Q: What does HSE06 give for Hg4SeS3 in Pmn21, orthorhombic?
A: The calculated band gap Eg is 0.27 eV.

Task: estimate the an optimally tuned hybrid with spin-orbit coupling result for wolframite-type InTaO4.
Answer: calculated band gap Eg 5.88 eV

Task: estimate the HSE06 result for CsGdZnTe3 in Cmcm.
Answer: calculated band gap Eg 2.19 eV
When it is measured, the band gap is 2.12 eV (orthorhombic, approximate).

Task: estimate the DD-r²SCANH with spin-orbit coupling result for Mg4ZnO5 in C2/m, monoclinic.
Answer: calculated band gap Eg 7.20 eV

Q: What does evGW0 give for Ba5Sb2O2 in P4/mmm, tetragonal?
A: The calculated band gap Eg is 1.36 eV.

Q: What does HSE06 give for Tm4N3Se in R-3m, rhombohedral (remark: 4f levels left out)?
A: The calculated band gap Eg is 0.00 eV.

Task: estimate the r2SCAN result for Sr2PdAl2 in C2/c, monoclinic.
Answer: calculated band gap Eg 0.00 eV

Task: estimate the r2SCAN result for Mn5Fe3 in Cmmm, orthorhombic.
Answer: calculated band gap Eg 0.00 eV

Task: estimate the r2SCAN result for Sc5Se2 in C2/c, monoclinic.
Answer: calculated band gap Eg 0.00 eV

Q: What does DD-RSH-CAM with spin-orbit coupling give for K2GeTe3O12 in R-3m, rhombohedral?
A: The calculated band gap Eg is 4.64 eV.

Q: What does r2SCAN give for Ag3SbO4 in P4122, tetragonal?
A: The calculated band gap Eg is 0.25 eV.

Task: estimate the GW (G0W0@r²SCAN) result for brownmillerite Sr2In2O5 in Ima2 (start: r²SCAN).
Answer: calculated band gap Eg 2.91 eV